First-principles data

[PBE] Sc2YInAl2N6 (space group P1): computed widest band gap in the vicinity of the Fermi level = 2.426 eV, computed highest occupied to lowest unoccupied eigenvalue gap = 2.426 eV
[PBEsol] Ge4P2BrCl, Te_Cl defect in a sheet, sublattice concentration 1/4 (remark: doubtful: the moment doesn't fit the electron count, so bands are partly filled on this k-mesh): computed widest band gap in the vicinity of the Fermi level = 1.035 eV, computed highest occupied to lowest unoccupied eigenvalue gap = 0.000 eV
[PBEsol] luzonite-type InGa3P4 (space group P-43m), Si substituting for P, 6.25% Si: computed widest band gap in the vicinity of the Fermi level = 0.953 eV, computed highest occupied to lowest unoccupied eigenvalue gap = 0.000 eV
[r2SCAN+D4] In5AlAs6 (space group P1), V_As⁰ defect (site 3 of 6), periodic cell with 36 atoms: computed widest band gap in the vicinity of the Fermi level = 0.534 eV, computed highest occupied to lowest unoccupied eigenvalue gap = 0.000 eV